- Cd3InGaSnO8 [Cm]: DFT-LDA energy of mixing ΔE_mix (reference states: Cd3Ga2SnO8 and Cd3In2SnO8, both in space group Cm) -13.96 meV/atom